Within rev-vdW-DF2, Al2InGaSe2S2 (Cm, no. 8) (remark: doubtful: the cell and its end members may not have kept one structure) is found to have a mixing enthalpy with respect to Cm In3GaSe2S2 and Cm Al3GaSe2S2 of -6.198 meV/atom.